First-principles data

According to DD-PBE0 on HSE06 geometries, the Cu–Ca complex (Cuᵢ–Ca_Al) in alpha-alumina (space group R3̄c) (charge -1, spin 1/2, about C3 symmetry, nucleus: Cu with 6 O at 2.10 to 2.24 Å and 1 Al at 2.14 Å, part of the defect, 2.14 Å from the atom with the most spin) (remark: transition-metal guests' couplings missed their lab check; this charge is never the stable one; much of the isotropic part may be the PAW potential's error; the orbital term is left out, and may be large) has an isotropic ⁶³Cu hyperfine coupling a of 1950 MHz.